First-principles data

Crystal; Space group; System; Theory; Remark; Result
Nb11W5; Pm-3m; -; DFT (r2SCAN); -; calculated VBM–CBM gap 0.00 eV
ThBi; Pm-3m; -; r2SCAN+rVV10; -; volume 30.4 Å³ per atom
pyrite-type CdSe2; -; -; r2SCAN+rVV10; -; E_f -0.46 eV/atom
Al35IrN36; P3m1; -; hybrid DFT (HSE06); -; calculated VBM–CBM gap 1.83 eV
Zn2Al2O5 (11-20) surface; R3m; -; DFT (r2SCAN); -; ionisation energy 5.93 eV
CeVN2; Pmmn; neutral N vacancy; DFT (r2SCAN); -; vacancy-induced change in total magnetic moment 0.00 μ_B
Fe4Pt; I4/m; -; DFT (r2SCAN); -; "max. atomic moment 2.96 μ_B; magnetisation μ_0M 2.20 T; absolute DOS spin polarization at E_F 55 %; energetic preference for ferromagnetism over the lowest-lying alternative ordering 129 meV per magnetic atom"
Ag2PbS3; Cmc21; -; DFT (r2SCAN); -; volume 25.5 Å³ per atom
SmTaB4; Pbam; -; r2SCAN+rVV10; -; bulk modulus B_0 216 GPa
Zr2Zn3Al (0001) surface; R-3m; -; DFT (r2SCAN); -; surface formation energy 1.67 J/m²
RbErHgTe3 (100) surface; Cmcm; -; HSE06, as a correction to r2SCAN+rVV10; "a learned potential puts a cut that couldn't be used 0.06 J/m² lower; 4f levels left out"; "HSE06-calculated ionization energy (IE) 4.52 eV; electron affinity χ calculated with HSE06 2.93 eV"
HfTi4N4; I4/m; -; RPBE; −3.04 eV on another face; DFT (RPBE) adsorption energy for N* -2.49 eV